{"compound": "ordered Cu2MgSi0.5Ge0.5Se1.5S2.5", "space_group": "Cm, monoclinic", "method": "GGA-PBEsol", "formation enthalpy [eV atom⁻¹]": -0.61}
{"compound": "Ta2W", "system": "(001) film, about 10 Å thick", "method": "GGA-PBEsol", "a-axis length [Å]": 3.222, "average nearest-neighbor distance [Å]": 2.718, "thickness t measured between outermost atomic centres [Å]": 7.838}